Calculated properties

Calculations on the (001) surface of LiCdBO3 [P-1] (5.5 Å film) with HISS+SOC yield a CBM depth below vacuum of 2.17 eV.

With HISS, we obtain for a (101)-oriented surface of MoV$_{2}$O$_{6}$ [P4$_{2}$/mnm, no. 136] (8.1 Å film) a CBM depth below vacuum of 5.15 eV.

With r2SCAN+D4, we obtain for a (11$\bar{2}$0)-oriented surface of Zn$_{3}$CdSe$_{2}$Te$_{2}$ [R3m, no. 160] (6.3 Å film) a CBM depth below vacuum of 3.53 eV.

With HSE06, we obtain for the (100) surface of UNCl [P4/nmm] (3.8 Å film) (remark: doubtful) a CBM depth below vacuum of 2.92 eV.

Calculations on a (100)-oriented surface of MgRb$_{2}$ClBr$_{3}$ [Immm, no. 71] (10.0 Å film) with r2SCAN+D3(BJ) yield a CBM depth below vacuum of 1.53 eV.

Calculations on a (100)-oriented surface of ReCs$_{2}$FBr$_{5}$ [I4mm, no. 107] (14.9 Å film) with HSE06 (remark: not the ground state) yield a CBM depth below vacuum of 3.97 eV.

With N12, we obtain for the (001) surface of TiSnS4 [P21/c] (9.1 Å film) a CBM depth below vacuum of 4.89 eV.

With r2SCAN, we obtain for a (001)-oriented surface of CdNaAs [Pnma, no. 62] (16.0 Å film) a CBM depth below vacuum of 3.11 eV.

Calculations on the (110) surface of InGaSb2 [I-42d] (8.9 Å film) with MS-PBEl yield a CBM depth below vacuum of 3.83 eV.

With LDA, we obtain for a (001)-oriented surface of Y$_{2}$OS$_{2}$ [P2$_{1}$/c, no. 14] (10.1 Å film) a CBM depth below vacuum of 3.81 eV.

Calculations on a (11$\bar{2}$0)-oriented surface of Ga$_{4}$NP$_{2}$As [P3m1, no. 156] (3.7 Å film) with HLE17 yield a CBM depth below vacuum of 3.95 eV.

Calculations on a thin (001)-oriented layer of HfCdF$_{6}$ (about 8 Å thick, with Br for the outermost F) with LDA yield a CBM depth below vacuum of 5.08 eV.

Calculations on a (010)-oriented surface of Zn$_{2}$Cd$_{2}$MgS$_{5}$ [Cm, no. 8] (5.9 Å film) with PBEsol yield a CBM depth below vacuum of 3.74 eV.

Calculations on the (010) surface of Y4N2STe2 [C2/m] (7.9 Å film) with HSEsol+SOC yield a CBM depth below vacuum of 2.65 eV.

With GAM, we obtain for a sheet of Sn2PtS6 a CBM depth below vacuum of 4.78 eV.

Calculations on a (110)-oriented surface of CaNaP [F$\bar{4}$3m, no. 216] (4.7 Å film) with TASK yield a CBM depth below vacuum of 0.67 eV.

Calculations on a thin (001)-oriented layer of CsBH$_{4}$ (about 14 Å thick (on the ordered crystal's own axes), with F for the outermost H) with PBEsol yield a CBM depth below vacuum of 1.40 eV.

Calculations on a (110)-oriented surface of IrCuS$_{2}$ [P2$_{1}$/m, no. 11] (12.2 Å film) with HSE12 yield a CBM depth below vacuum of 4.04 eV.

Calculations on a (100)-oriented surface of VY$_{2}$AsO$_{8}$ [I$\bar{4}$m2, no. 119] (10.6 Å film) with HSE06 yield a CBM depth below vacuum of 3.64 eV.

With r2SCAN, we obtain for a (100)-oriented surface of In$_{2}$STe$_{2}$ [Imm2, no. 44] (8.7 Å film) a CBM depth below vacuum of 3.96 eV.

With LDA, we obtain for a sheet of CaS2C2O6F6 [R-3] (1 layer) a CBM depth below vacuum of 1.07 eV.

With PBEsol, we obtain for a (10$\bar{1}$0)-oriented surface of SnPb$_{2}$S$_{2}$Te [P$\bar{3}$m1, no. 164] (11.1 Å film) (remark: doubtful: the cell's symmetry or starting geometry may have kept it from a lower structure) a CBM depth below vacuum of 4.04 eV.

With HSE12, we obtain for a (010)-oriented surface of Rh$_{2}$O$_{3}$ [Pbcn, no. 60] (7.7 Å film) a CBM depth below vacuum of 5.10 eV.

With HSE06, we obtain for a (110)-oriented surface of V$_{2}$Ba$_{2}$O$_{7}$ [C2/m, no. 12] (6.2 Å film) a CBM depth below vacuum of 1.55 eV.

With HSE06+D3(BJ), we obtain for a 2D form of ScSbS$_{3}$ [P2$_{1}$/m, no. 11] (1 layer) a CBM depth below vacuum of 4.51 eV.

Calculations on S substituting for Se in a sheet of SbSeCl (1 in 10) with HSE06 yield a CBM depth below vacuum of 4.51 eV.

With PBEsol, we obtain for the (001) surface of MgB2C2 [Pnnm] (8.3 Å film) a CBM depth below vacuum of 3.77 eV.

With r2SCAN, we obtain for the (010) surface of In3GaPAs3 [Cm] (10.5 Å film) a CBM depth below vacuum of 4.01 eV.

Calculations on the (010) surface of TlHClBr [Cm] (15.0 Å film) with r2SCAN yield a CBM depth below vacuum of 2.41 eV.

With HSE06, we obtain for a (11$\bar{2}$0)-oriented surface of HgCdS$_{2}$ [P3m1, no. 156] (8.3 Å film) a CBM depth below vacuum of 4.14 eV.

With r2SCAN, we obtain for a (110)-oriented surface of BaO$_{6}$Br$_{2}$ [C2/c, no. 15] (12.3 Å film) a CBM depth below vacuum of 2.19 eV.

Calculations on a (11$\bar{2}$0)-oriented surface of InZnPS [R3m, no. 160] (12.0 Å film) with r2SCAN yield a CBM depth below vacuum of 3.81 eV.